Simulation summary

At the DFT (r2SCAN) level, BaSrAg4 [Immm] (on the lattice of BaSrCu4) shows a lowest q = 0 optical phonon frequency ν$_{opt}$ (minus sign if imaginary) of -37.94 cm⁻¹.

At the PET-OMAD-S (machine-learned potential) level, Ti$_{2}$AgCuGa$_{2}$ intermetallic [No. 187] (pressure: 12 GPa) shows a lowest q = 0 optical phonon frequency ν$_{opt}$ (minus sign if imaginary) of 70.06 cm⁻¹.